AuNi2Zn9 (P4/mmm) was studied in PBEsol+SOC, where its D(E) averaged from about 0.4 eV below to about 0.4 eV above E_F equals 0.309 states/eV per atom.
Co2Zr2HfSc2 (P1) (+2% strain applied along the [100] axis) was studied in HSE06 (remark: doubtful: the average over energy may be far from the value at the Fermi level itself, and can even change the other way), where its D(E) averaged from about 0.4 eV below to about 0.4 eV above E_F equals 0.825 states/eV per atom.
CF4 phase II (under 0.5 GPa pressure) was studied in HSE06+D3, where its calculated bandgap equals 11.97 eV.
MgNi12Si3 (P4/mmm) was studied in optB86b-vdW, where its magnetization M equals 0.06 Bohr magnetons per atom.
Within rSCAN, InSb (Pmna) is found to have a D(E) averaged from about 0.4 eV below to about 0.4 eV above E_F of 0.497 states/eV per atom.
Ti2Co3Nb (P4/mmm) was studied in GAM (remark: doubtful: it includes the strain energy of another functional's geometry), where its enthalpy of formation equals -0.10 eV/atom.
Within LDA, YOBr (P4/nmm) (on the lattice of SbOBr) is found to have a calculated minimum vertical band gap of 4.377 eV.
Within HSE06@PBE, B6Bi (R-3m) is found to have a calculated minimum vertical band gap of 1.851 eV.